First-principles data

Si(110) surface covered with adsorbed hydrogen, reaction GeH4(g) + H* → GeH3* + H2(g) (exchange with a surface group; the molecule's Ge atom gives one of its own H atoms to the leaving group, and takes the surface's) at a surface Si atom, in-plane supercell area 1.25 nm² by transition-state theory on RPBE//r²SCAN+rVV10 (remark: not checked against measurements) -> log10 of the rate of crossing the barrier in s⁻¹ (from the gas at 1 Torr, per free site, 400 °C) -10.3, log10 of the rate of crossing the barrier in s⁻¹ (from the gas at 1 Torr, per free site, 600 °C) -6.6, log10 of the rate of crossing the barrier in s⁻¹ (from the gas at 1 Torr, per free site, 800 °C) -4.3, log10 of the rate of crossing the barrier in s⁻¹ (from the gas at 1 Torr, per free site, 1000 °C) -2.6
hydroxylated α-cristobalite SiO2(101) (4.9 OH/nm², single silanols), etch step (*O)SiF3 + NH3(g) → *OH + SiF3(NH2)(g) (NH3 breaking the last Si-O back bond; once the site has reacted with 2 HF), A_cell = 1.63 nm² by transition-state theory on RPBE//r²SCAN+rVV10 (remark: r2SCAN+rVV10 missed its lab check on barriers; a higher saddle may lie on the way; a lower path may exist) -> log10 of the rate of crossing the barrier in s⁻¹ (from the gas at 1 Torr, per free site, 25 °C) -16.3, log10 of the rate of crossing the barrier in s⁻¹ (from the gas at 1 Torr, per free site, 250 °C) -8.7, log10 of the rate of crossing the barrier in s⁻¹ (from the gas at 1 Torr, per free site, 600 °C) -4.5, log10 of the rate constant of crossing the barrier in s⁻¹ (from the adsorbed state, 25 °C) -7.7, log10 of the rate constant of crossing the barrier in s⁻¹ (from the adsorbed state, 250 °C) 1.3
H-covered Si(001)-2×1, reaction GaCl3(g) + H* → GaCl2* + HCl(g) (exchange with a surface group; the two bonds swap partners) at a surface Ge atom next to Si, 2.36 nm² cell by transition-state theory on ωB97M-V//r²SCAN+rVV10 with a CCSD(T) cluster correction (remark: not checked against measurements) -> log10 of the rate of crossing the barrier in s⁻¹ (from the gas at 1 Torr, per free site, 400 °C) -2.5, log10 of the rate of crossing the barrier in s⁻¹ (from the gas at 1 Torr, per free site, 600 °C) -1.4, log10 of the rate of crossing the barrier in s⁻¹ (from the gas at 1 Torr, per free site, 800 °C) -0.6, log10 of the rate of crossing the barrier in s⁻¹ (from the gas at 1 Torr, per free site, 1000 °C) 0.0, log10 of the rate constant of crossing the barrier in s⁻¹ (from the adsorbed state, 400 °C) 3.8, log10 of the rate constant of crossing the barrier in s⁻¹ (from the adsorbed state, 600 °C) 6.0